Simulation summary

(110)-oriented α-PtTi surface, slab thickness = 4.7 Å by GGA-PBEsol => WF 4.76 eV
Sc6AlSn (space group P4/mmm) by r²SCAN => a-axis length 4.469 Å, unit-cell parameter c 8.935 Å
tetragonal Ir3Sc2Y (space group P4/mmm) by GGA-PBEsol => mean atomic volume 17.2 Å3/atom
Zn3Se2Te (space group P3m1), neutral Cu interstitial, 24-atom cell by r²SCAN => max. displacement of host atoms 0.329 Å
Cu4Mg2Ca, (100) surface slab, ca. 8 Å thick, in the ordered crystal's own setting, outermost Cu sites occupied by Ni by optB88-vdW (remark: doubtful) => WF 3.61 eV
(11-20)-oriented trigonal Ni2LaBaAs2 surface (space group P-3m1), slab thickness = 8.2 Å by vdW-DF-C09 (remark: doubtful: it includes the strain energy of another functional's geometry) => E_surf 1.39 J m⁻²
tetragonal Bi2Cd2NaRb (space group P4mm) by r²SCAN => C44 4.37 GPa, Poisson's ratio (Hill) 0.307, longitudinal sound speed in the polycrystalline material 2.125 km s⁻¹, polycrystalline shear wave velocity 1.122 km s⁻¹, θD from the mean sound velocity 114.8 K
Tl3AsSe3 (space group R3m), neutral As-on-Se antisite, 28-atom cell by r²SCAN => net spin magnetic moment per cell 0.999 μB, largest atomic spin magnetic moment 0.271 μB
tetragonal MnNb2Si2 (space group P4/mbm) by PBEsol+DMFT (remark: not the ground state) => largest lasting magnetic moment of any d shell in the paramagnetic regime 2.746 μB, instantaneous d-shell moment (maximum over sites) 3.101 μB
KBa2O6I (space group R-3), neutral O vacancy, 30-atom cell, from the pure elements by r2SCAN+rVV10 (remark: doubtful: it includes the strain energy of another functional's geometry) => ΔEf 2.86 eV
monoclinic Ni2Pt3Ti5Ge5 (space group C2), Ga on the Ge site (Ga_Ge) (site 1 of 3), on 1 of 10 sublattice sites by HSE => energy of substitution 0.96 eV
Ga3InSe3S, Si on the Ga site (Si_Ga) (next to 1 In, 1 S and 2 Se) in a sheet, on 1 of 12 sublattice sites by GGA-PBEsol (remark: doubtful) => WF 3.98 eV
orthorhombic SnPtTe (space group Pca21) by r²SCAN => a-axis length 6.541 Å, unit cell dimension b 6.569 Å, unit-cell parameter c 6.526 Å, theoretical density 10.46 g cm⁻³, avg. NN distance rNN 2.696 Å, shortest interatomic distance d_min 2.679 Å
ZrAuIn (space group P63mc), (11-20) surface, 11.4 Å film by HISS => WF 4.42 eV
monoclinic NiPt4IrSi4 (space group Pm) by HSE => computed bandgap 0.00 eV
rhombohedral MoNaCl6 (space group R-3) by PBEsol+DMFT => largest lasting magnetic moment of any d shell in the paramagnetic regime 0.908 μB, instantaneous d-shell moment (maximum over sites) 1.818 μB
Bi3Te2Se2 (space group C2/m), (110) surface, 8.3 Å film by HSE => computed Eg (direct) 0.304 eV
orthorhombic Al3GaSb2As2 (space group Amm2) by HSE => orientationally averaged effective hole mass (harmonic average) 0.186 m_0, shear modulus (VRH average) 38.28 GPa, VRH Young's modulus 95.69 GPa, Poisson's ratio (Hill) 0.250, Vickers hardness (empirical model) 5.780 GPa, longitudinal sound speed in the polycrystalline material 5.140 km s⁻¹
monoclinic Mo3WSe2Te6 (space group Cm), neutral Se vacancy (V_Se) (site 1 of 2), 24-atom supercell, referenced to the pure elements by PET-OMat-S (machine-learned potential) (remark: doubtful: it includes the strain energy of another functional's geometry) => ΔEf 3.13 eV
monoclinic Ga2Ni4La3 (space group C2/m) by r²SCAN => electronic density of states near the Fermi level (within about 0.4 eV) 0.751 states/eV per atom
(11-20)-oriented trigonal TiTa2SiC4 surface (space group P3m1), slab thickness = 6.5 Å by HISS => WF 3.84 eV
La5Cu4Zn (space group P4/mmm), (110) surface, 5.1 Å film by HSEsol => computed bandgap 0.00 eV
tetragonal Pt2ZrSi2 (space group P4/nmm), neutral Zr antisite on the Pt site (Zr_Pt) (5-fold site), cell size N_atoms = 40 by GGA-PBEsol => average outward movement of the atoms coordinating the defect site 0.216 Å, max. displacement of host atoms 0.933 Å
TiBiSe2 (space group P-6m2), neutral Bi vacancy, 36-atom cell by r²SCAN => electronic density of states near the Fermi level (within about 0.4 eV) 0.419 states/eV per atom, spin polarization ratio near the Fermi energy 40.02 %, largest atomic spin magnetic moment 0.692 μB
HfN (space group P63/mmc) by r²SCAN (remark: doubtful) => mean Fermi speed 5.367 10⁵ m/s
Mo2VReTe8 (space group Imm2), neutral Te vacancy (site 2 of 4), 24-atom cell, from the pure elements by r²SCAN (remark: doubtful: it includes the strain energy of another functional's geometry) => ΔEf 1.67 eV
Bi5SbS3Te6, atomically thin sheet by MS0 (remark: doubtful) => conduction band minimum below the vacuum level 4.39 eV
HfPdSn (space group P63mc), neutral Sn-on-Hf antisite, 36-atom cell by HSE => electronic density of states near the Fermi level (within about 0.4 eV) 0.197 states/eV per atom
(010)-oriented monoclinic FeSeS surface (space group P21/c), slab thickness = 11.0 Å by HISS => conduction band minimum below the vacuum level 3.76 eV
monoclinic PtSnS3Se (space group Cm), atomically thin sheet, 2-layer by LDA => computed Eg (direct) 1.326 eV
Ba2AgB2O6 (space group C2/m), Ge substituting for B, 1 in 6 by HSE => electronic density of states near the Fermi level (within about 0.4 eV) 0.005 states/eV per atom
Rb2LiLuCl6 (space group Fm-3m), S substituting for Cl, 1 in 24 by DD-r2SCANH => computed E_gap (HOMO-LUMO) 3.934 eV, net spin magnetic moment per cell 1 μB, largest atomic spin magnetic moment 0.523 μB